Computed values

Formula  Space group  System  Method  Remark  Result
V2Al5  P4/mbm  +1% biaxial strain in the (001) plane  PET-MAD-S 1.6 (machine-learned potential)  -  volume 15.6 A^3/atom
GeSi3O8  R3m  -  DFT-PBEsol  doubtful: it includes the strain energy of another functional's geometry  formation energy -2.42 eV atom⁻¹